LiSiBO4 (P3121, trigonal) by DD-r2SCANH → excess of the smallest direct bandgap over the fundamental bandgap at the DD-r2SCANH level 0.03 eV
Ba3Nb4O12 (P4/mmm) by r2SCAN meta-GGA → cell volume per atom 14 Å^3/atom
ordered Mg0.25Zn0.75Te (I-42m, tetragonal) by r2SCAN+rVV10 → magnetic moment per atom 0.0 μB per atom
HgRu2O6 (P-31m, trigonal) by r2SCAN meta-GGA → maximum atomic magnetic moment μ_max 1.39 μB, magnetic polarization J 0.00 T, ferromagnetic stabilization energy relative to the lowest competing magnetic order -111 meV per magnetic atom